The (0001) surface of BaSn3 in P63/mmc (10.8 Å film) was studied in r2SCAN (remark: doubtful), where its workfunction equals 3.78 eV.